Computed values

We ran r2SCAN on HSE06 geometries on a ruthenium atom occupying an indium lattice site in bixbyite In2O3 (charge +1, spin 1, on the In site with 6 O at a mean 2.18 Å, about Ci symmetry) and found that its N↑ − N↓ summed over all In atoms is 0.05 electrons, its N↑ − N↓ summed over all O atoms is 0.40 electrons and its N↑ − N↓ summed over all Ru atoms is 1.55 electrons.